DFT results

According to r²SCAN, intermetallic Ti8Mo2NiPt (space group I4/mmm, No. 139) (+1.5% isotropic strain within the (100) plane) has a DOS within ~0.4 eV of E_F of 1.268 states/eV per atom, a strain energy per atom of 4.225 meV/atom and a mean in-plane stress σ_∥ (positive = tensile) of 2.672 GPa. At the mBJ level, YGe2NbO8 (space group I-4m2, No. 119) (remark: doubtful) shows an electron band mass of 3.81 m0.